formula & symmetry & case & theory & surface energy per unit area [J m⁻²] \\
\hline
ScPdGe (11-21) & P-62m & - & r2SCAN meta-GGA & 1.38 \\
Ho$_3$ScO$_6$ (0001) & R-3 & - & r2SCAN meta-GGA & 1.48 \\
NbSbO$_5$ (10-2) & C2/c & - & r2SCAN meta-GGA & 0.95 \\
MgZnSi$_2$P$_4$ (102) & I-4 & - & r2SCAN meta-GGA & 0.94 \\
Mn$_7$F$_{16}$ (001) & C2/m & - & r2SCAN meta-GGA & 0.18 \\
La9Co2Pb3 & P-3m1 & (01-12) surface, no spin & r2SCAN meta-GGA & 0.73 \\
Fe$_7$GaAl$_4$ (0001) & P-3m1 & - & r2SCAN meta-GGA & 1.70 \\
LiMg$_6$ (21-31) & P6$_3$/m & - & r2SCAN meta-GGA & 0.72 \\